Within LAK on r2SCAN geometries, an O atom (bonded to 4 In at 2.08 to 2.25 Å) in amorphous oxide of In and Ga in the atomic ratio 3:1 (defect-free, quenched sample 6) (remark: such values missed their lab check; a learned potential made the glass) is found to have a ¹⁷O QCC (C_Q) of -1.86 MHz.